Computed values

We ran transition-state theory on optB88-vdW//r2SCAN+rVV10 on H2O adsorbed on a full inhibitor layer of CF3COOH (bound by CF3COOH + NH2* → C2O2F3* + NH3; 3.4 per nm²) on amorphous Si3N4 film surface with NH2 and NH site densities of 4.3 and 4.3 nm⁻², respectively (1.16 nm² cell) (remark: r2SCAN+rVV10 missed its lab check on layers' densities and losses; one patch of a glass that a learned potential made; the slab has a lower form) and found that its k_B T² d ln k_des/dT for molecular desorption at 250 °C is 0.53 eV, its log10[k_des,mol (s⁻¹)] at 150 °C is 8.9, its log10[k_des,mol (s⁻¹)] at 250 °C is 10.1, its log10[k_des,mol (s⁻¹)] at 350 °C is 10.9 and its log10[k_des,mol (s⁻¹)] at 450 °C is 11.5.

We ran r2SCAN meta-GGA on Ru_i in a-C:H with 36 at.% H (Fermi level at mid-gap) (remark: not checked against measurements; the glass is a bond-switching model) and found that its most stable charge state is 0.00 e.

We ran HSE06 (partly with r2SCAN force constants) + T-matrix and Boltzmann transport on the Cr(Ga) defect in beta-gallium oxide (octahedral Ga site, neutral, 3 unpaired electrons, 1e20 defects/cm³, averaged over directions) (remark: the same calculation in r2SCAN missed its lab check; leaves out scattering by the defect's spin or reorientation) and found that its phononic thermal conductivity k_ph at 200 K is 26.4 W/m-K, its phononic thermal conductivity k_ph at 400 K is 11.4 W/m-K and its phononic thermal conductivity k_ph at 600 K is 7.44 W/m-K.

We ran r2SCAN meta-GGA on an O atom (bonded to 1 In, 1 Ga and 1 Zn; 3.19 Å from the defect) at an O vacancy holding two H (charge 0; as two H on metals; the missing O was bonded to 2 Ga and 1 Zn; nearest metals Ga at 1.9 Å, Zn at 2.1 Å, Ga at 2.2 Å, In at 3.4 Å and Ga at 3.7 Å) in amorphous InGaZnO4 of low density (5.24 g/cm³) (remark: not checked against measurements; a learned potential made the glass; with the core hole its sign may differ) and found that its ΔE_B(O 1s, initial state) with respect to the pristine-film O average is -0.09 eV and its initial-state O 1s core-level binding energy shift relative to the same atom in the defect-free structure is 0.08 eV.

We ran r2SCAN+rVV10//rev-vdW-DF2 on CCCH2CHO/W(110) (remark: the same calculation in rev-vdW-DF2 missed its lab check) and found that its formation energy taking CH4(g), H2O(g) and H2(g) as reference states is 2.42 eV.

We ran HSE06 on r2SCAN geometries on an O atom (bonded to 1 In, 1 Ga and 2 Zn; 3.29 Å from the defect) at an O vacancy holding one H (charge +1; as H on metal; the missing O was bonded to 1 In and 3 Zn; nearest metals Zn at 1.8 Å, In at 2.1 Å, Zn at 2.4 Å, Zn at 2.4 Å and In at 3.6 Å) in amorphous multicomponent oxide with In, Ga and Zn cations in a mole ratio of 5:1:6 (remark: such values missed their lab check; a learned potential made the glass) and found that its ¹⁷O quadrupole coupling constant (C_Q) is -3.32 MHz.

We ran r2SCAN+rVV10 on an In adatom on suspended graphene containing a divacancy (DV) (where it lands, in a periodic sheet of 70 atoms) and found that its work function of the face carrying the atom is 4.21 eV.

We ran r2SCAN ΔSCF on C on O's site next to interstitial F in alpha-quartz SiO2 in P3221 (charge -1, atom: C with 1 F at 1.46 Å and 2 Si at 1.74 Å, part of the defect) (remark: such values missed their lab check) and found that its C 1s core-level binding energy shift relative to substitutional C on the Si site in charge state 0 is -10.11 eV, its initial-state term of ΔE_B(C 1s) (reference: C on the Si site, defect charge 0) is -9.21 eV and its C 1s XPS shift due to final-state effects (referenced to carbon substituting for silicon in the 0 charge state) is -0.90 eV.

When surface decomposition of WO2I2* to WOI2* + O* on the Si termination of tetragonal-phase WSi2(112) is calculated with harmonic transition-state theory on RPBE//rev-vdW-DF2 (remark: the surface itself rearranges; an earlier saddle may be higher; no saddle was found on the path), the log10 of the forward rate constant in s⁻¹ at 200 °C is 6.4, the log10 of the forward rate constant in s⁻¹ at 300 °C is 7.7, the log10 of the forward rate constant in s⁻¹ at 400 °C is 8.6, the log10 of the backward rate constant in site⁻¹ s⁻¹ at 300 °C and unit coverages is 7.1 and the log₁₀ of the surface reaction probability per collision from the gas phase at 300 °C is 0.0.

When oxygen interstitial defect in amorphous In-Ga-Zn oxide of metal composition In:Ga:Zn = 1:4:1 (at a site where it rests at charge 0 as a peroxide ion, with O bonded to Ga at 1.95 Å, Ga at 2.09 Å, and O bonded to Ga at 1.92 Å, Ga at 1.96 Å) is calculated with DD-PBE0 (remark: a learned potential made the glass; not checked against measurements, and a related check on crystals missed; one site in one model), the (-2/0) transition level below the conduction band is 2.00 eV and the (-2/0) transition level above the valence band is 1.91 eV.

When a t-Hf0.5Zr0.5O2 (001) slab in vacuum (P42/nmc, 4 cation layers) (indexed on a 3.6 × 3.6 × 5.2 Å cell, Hf and Zr in alternate planes, in-plane lattice relaxed, with areas as cut, bare) is calculated with r2SCAN+rVV10 (remark: not checked against measurements; the film left that phase as it relaxed, and what it became depends on the search), the lower principal in-plane strain from the bulk's lattice (positive if tensile) is -6.95 %, the higher principal in-plane strain from the bulk's lattice (positive if tensile) is 7.61 % and the energy gained by relaxing the in-plane lattice is 196.7 meV per cation.

We ran r2SCAN on HSE06 geometries on the V(Hf)-V(O) complex in hafnon (hafnium silicate) (charge -3, spin 1/2, about Cs symmetry, nucleus: Hf with 8 O at 2.11 to 2.26 Å, 3.65 Å from the atom with the most spin) and found that its Voronoi atomic spin population ρ is 0.013 electrons.

When SiHF3 adsorbed on Ni/Si-terminated NiSi(010) (axes b < a < c) is calculated with rev-vdW-DF2 (remark: this method missed its lab check on binding energies; some starts fell apart, so it may be short-lived), the harmonic Gibbs free energy of adsorption at 10 Pa and 200 °C is 0.76 eV, the harmonic Gibbs free energy of adsorption at 10 Pa and 300 °C is 1.00 eV and the harmonic Gibbs free energy of adsorption at 10 Pa and 400 °C is 1.23 eV.

We ran rev-vdW-DF2 on cleavage of SiClCH2CHCH2* into CH2CHCH2* and SiCl* on PtSi(011) terminated by Si (axis convention b < a < c) (remark: not checked against measurements) and found that its ΔE_r (each adsorbed species calculated separately) is 0.27 eV.

When the reaction Ti(NH2)CpCl* → Ti(NH2)(Cp)* + Cl* on N/Ti-terminated TiN(100) is calculated with RPBE//rev-vdW-DF2, the energy barrier for the surface reaction from the adsorbed initial state is 0.72 eV.

We ran optB88-vdW//rev-vdW-DF2 on the reaction Al(C2H5)3F* → Al(C2H5)2F* + C2H5* on Al-terminated γ-TiAl(110) (remark: the same calculation in rev-vdW-DF2 missed its lab check) and found that its energy barrier for the surface reaction from the adsorbed initial state is 0.69 eV.

We ran r2SCAN on r2SCAN+rVV10 geometries on a substrate-free HfO2 film with a thickness of 3 cation layers, cut parallel to the (111) plane of the polar Pca21 crystal (polar axis c, with 1 × (OH⁻ added on the positive face and H⁺ added on the negative face) per 45 Å² cell) (remark: not checked against measurements) and found that its specific surface energy (mean of both faces, relative to the crystal and free H2O at 0 K) is 1.07 J m⁻², its E_rel w.r.t. monoclinic P21/c bulk and H2O(g) at 0 K is 559.5 meV per cation, its energy of the uncleaved crystal above the bulk monoclinic phase (space group P21/c) is 61.7 meV per cation and its reaction energy relative to the bare film per pair of charges added to the surfaces, with uptake of H2O (negative if favorable) is -2.029 eV.

We ran r2SCAN+rVV10 + harmonic transition-state theory on rescaled r2SCAN geometries and vibrations on Br hopping between interstitial positions in cubic iridium in Fm-3m (under 1 bar of Br2, as if the solution stayed dilute and no compound formed) (remark: not checked against measurements; the small cell strains the interstitial, raising its energy; the small cell strains the saddle, raising its energy) and found that its base-10 logarithm of the permeability in atoms per meter per second at 100 °C is -150.2, its base-10 logarithm of the permeability in atoms per meter per second at 400 °C is -75.4 and its base-10 logarithm of the permeability in atoms per meter per second at 800 °C is -40.7.

When the gas-phase ion-pair formation e⁻ + Ir(MeCp)(C4H6) → Ir(C4H6)⁺ + MeCp⁻ + e⁻ (ligand: butadiene) is calculated with PBE0-D3(BJ)//ωB97X-D3(BJ) (remark: not checked against measurements), the thermodynamic energy threshold E_thr at 0 K is 10.14 eV.

When H3O⁺-assisted hydrolysis of VO(OH)2–OVO(OH)2 (a cluster mimicking V2O5) at the V–O bond in water (3 further explicit waters, etchant at 1 mol/L, hydrolysis) is calculated with ωB97M-V/SMD//B3LYP-D4 (remark: this method missed its lab check; probably too high, as the hydronium must stay beside the bond; the metal has fewer neighbors than in many solids, so may react far more easily than its film; the metal may hold too few waters; ωB97M-V's barriers on metals are below measured ones; forms with a further bridge, which can be much lower, were left out), the ΔG‡ component at 25 °C from the electronic energy in vacuum is -30.2 kJ mol⁻¹, the contribution of implicit solvation to the free energy of activation at 25 °C is 30.5 kJ mol⁻¹, the vibrational zero-point term in the activation Gibbs energy at T = 25 °C is 10.2 kJ mol⁻¹, the thermal enthalpy term ΔH‡_therm of the Gibbs energy of activation at 25 °C is -4.9 kJ mol⁻¹ and the −TΔ‡S (25 °C) is 66.0 kJ mol⁻¹.

We ran B2GP-PLYP-D3(BJ)//ωB97X-D3(BJ) on the gas-phase dissociative electron attachment e⁻ + VO(OMe)2 → VO(OMe)⁻ + OCH3 (remark: not checked against measurements) and found that its thermodynamic energy threshold E_thr at 0 K is 3.34 eV.

We ran optB88-vdW//rev-vdW-DF2 on the surface step RuO3(OH)* + H* → RuO3* + H2O* on the (10-11) face of ruthenium (remark: this method puts whole depositions too far uphill; a bond is so stretched that an adsorbate may be little more than its pieces) and found that its ΔE_r (each adsorbed species calculated separately) is 0.69 eV.

We ran r2SCAN meta-GGA on the H(i) defect in CuAu-type In0.5Ga0.5As (In and Ga in alternate (001) planes (the real alloy is mostly random), charge +1) (remark: such values missed their lab check, which had only other elements; one k-point can split like atoms by about 0.3 eV) and found that its ΔE_B(Ga 2p) w.r.t. perfect bulk (initial-state approx., 1 atom, 2.0 Å from defect center) is 0.66 eV, its ΔE_B(Ga 2p) w.r.t. perfect bulk (initial-state approx., 1 atom, 3.1 Å from defect center) is 0.16 eV, its ΔE_B(In 3d) w.r.t. perfect bulk (initial-state approx., 1 atom, 3.3 Å from defect center) is 0.24 eV, its ΔE_B(In 3d) w.r.t. perfect bulk (initial-state approx., 1 atom, 3.4 Å from defect center) is 0.24 eV, its In 3d binding-energy shift from the defect-free crystal in the initial-state approximation (average of 2 atoms 4.2 Å from the defect center) is 0.27 eV and its ΔE_B(Ga 2p) w.r.t. perfect bulk (initial-state approx., 1 atom, 4.4 Å from defect center) is 0.26 eV.

We ran DFT (PBEsol) on the band of the bend of SiH bonded to three Si (6 modes per cell) at the reacting site before the step Si-H* + Si(nPr)Cl3 → Si-Si(nPr)Cl2* + HCl on hydrogen-terminated silicon (100)-(2×1) with one hydrogen atom at each end of every dimer (1.2 nm² cell) (remark: not checked against measurements) and found that its per-cell infrared absorption intensity for light polarized normal to the surface is 0.5 km/mol.

We ran r2SCAN on PBEsol geometries on hafnium replacing molybdenum at the 71-degree mixed (1/2)⟨111⟩ dislocation in cubic molybdenum in Im-3m (Burgers vector 1/2⟨111⟩, line along ⟨111⟩, glide plane (110), one defect per 8.1 Å of line) (remark: this method missed its lab check in other metals) and found that its defect–dislocation binding energy, positive for attraction is 0.65 eV.

When the gas-phase reaction CrO2Et2 → CrO2Et + Et is calculated with a collision-limit estimate on ωB97M-V//PBE0-D3(BJ) (remark: not checked against measurements; unsure, as CCSD(T) disagrees), the log10(k∞,max/s⁻¹) at 200 °C is 0.9, the log10(k∞,max/s⁻¹) at 300 °C is 4.3 and the log10(k∞,max/s⁻¹) at 400 °C is 6.6.

When an O atom (bonded to 3 In; 2.73 Å from the defect) at an O vacancy holding two H (charge +2; as one H on metal and a hydroxyl; the missing O was bonded to 4 In; nearest metals In at 1.9 Å, In at 2.2 Å, In at 2.3 Å, In at 2.5 Å and In at 3.7 Å) in In2O3 in the amorphous state is calculated with LAK on r2SCAN geometries (remark: such values missed their lab check; a learned potential made the glass), the ¹⁷O quadrupole coupling constant (C_Q) is 4.01 MHz.

When an O atom (neighbours Ga at 1.89 Å (which has 4 O), Zn at 1.96 Å (3 O), Zn at 1.99 Å (4 O), Zn at 2.31 Å (4 O); 3.2 Å from the defect) at an O vacancy (charge +1; the missing O was bonded to 2 Ga and 1 Zn; nearest metals Zn at 1.9 Å, Ga at 2.1 Å, Ga at 2.3 Å, Ga at 3.2 Å and Zn at 3.2 Å) in a-GaZnO (Ga:Zn = 1:1) is calculated with LAK on r2SCAN geometries (remark: not checked against measurements; a learned potential made the glass; it may ionize in a larger cell; this form is never the stable one in HSE06), the ¹⁷O isotropic hyperfine coupling constant is -64.6 MHz, the principal value of A(¹⁷O) with the smallest magnitude is -58.7 MHz, the ¹⁷O hyperfine tensor eigenvalue of second-largest magnitude is -58.9 MHz and the largest-magnitude principal value of the ¹⁷O hyperfine tensor is -76.1 MHz.

When the perovskite modification of SrTiO3 ((001) film clamped to the lattice of SrVO3, space group I4cm, pseudocubic axes a ≤ b) is calculated with DFT-LDA (remark: the same calculation in r2SCAN+rVV10 missed its lab check; the cell is polar, so this may be a frozen ferroelectric's response; r2SCAN+rVV10 missed a lab check of how strain shifts anatase's soft mode; omits the quantum motion that keeps real SrTiO3 non-polar), the wavenumber of the soft transverse optical phonon polarised along a is 151 cm⁻¹, the frequency of the b-polarised soft phonon is 151 cm⁻¹, the soft-mode frequency ω_s in the c direction is 150 cm⁻¹, the fraction of the a-axis ionic permittivity due to the soft mode is 0.29, the soft-mode fraction of the ionic dielectric tensor component ε_ion,bb is 0.29 and the soft-mode dielectric strength normalised to the sum over all polar phonons (E ∥ c) is 0.75.

We ran rev-vdW-DF2//r2SCAN+rVV10 on the etch step *Al + *OH + HF(g) → *Al-F + H2O(g) (HF turning OH into H2O; once the site has reacted with 1 HF) on adsorbate-free α-Al2O3(0001) (1.37 nm² cell) (remark: not checked against measurements; a better way to the gas may need less; a surface atom is also pulled from its site) and found that its desorption energy (E_des) of the gas-phase product is 1.23 eV.

When the reaction CH3NH* → CH3* + NH* on Ru/Si-terminated CsCl-type RuSi(110) is calculated with harmonic transition-state theory on RPBE//rev-vdW-DF2, the log10 of the forward rate constant in s⁻¹ at 200 °C is -6.8, the log10 of the forward rate constant in s⁻¹ at 300 °C is -3.3, the log10 of the forward rate constant in s⁻¹ at 400 °C is -0.9 and the log10 of the backward rate constant in site⁻¹ s⁻¹ at 300 °C and unit coverages is -3.3.

When the reaction CH3C(CH2)CH3* → CH3C(CH2)CH2* + H* on Si-terminated tetragonal MoSi2(112) is calculated with RPBE//rev-vdW-DF2 (remark: not checked against measurements), the ΔE_r (each adsorbed species calculated separately) is -0.18 eV.